Formula	Symmetry	Case	Theory	Volume [Å³ per atom]
I2Zn	P-3m1	-	PET-MAD-S 1.6+D3(BJ) (machine-learned potential)	31.5
FeHfInIr	F-43m	-	HSE06	16.0
ordered Ga0.75Al0.25P0.25As0.75	Pmm2	+0.75% [010] uniaxial strain	LDA	21.8
AgBr6NaPt	P312	-	optB88-vdW	29.3
HfTi2S6	C2/m	-	MACE-MPA-0+D3(BJ) (machine-learned potential)	19.8
FrRb2TaO4	I-42m	-	PET-MAD-S 1.6 (machine-learned potential)	24.0
W6SiAs	Pm-3	-	PET-MAD-S 1.6 (machine-learned potential)	15.0
ordered Al0.5In0.5Ni	P63/mmc	-	r2SCAN+rVV10	14.0